Simulation summary

Within r²SCAN, BiGaPd2Zr2 in I-42d is found to have an rms displacement of Zr along c at 298 K of 0.070 angstrom, a Zr RMS displacement ⊥ c at 298 K of 0.072 angstrom, an rms displacement of Pd along c at 298 K of 0.075 angstrom, a Pd RMS displacement ⊥ c at 298 K of 0.075 angstrom, an rms displacement of Ga along c at 298 K of 0.078 angstrom and a Ga RMS displacement ⊥ c at 298 K of 0.082 angstrom.